Calculated properties

* (0001) ruthenium surface, 10.7-Å-thick slab: PBE specific surface energy 2.64 J/m2
* Cd3Mg5S5Se3 (Cm): HSE06@PBE calculated band gap Eg 2.73 eV
* NaSbSeTe (R3m): PBEsol (remark: doubtful) static εr 48.5
* La2TaAsO8 (Cm): PBE0@PBE calculated band gap Eg 4.73 eV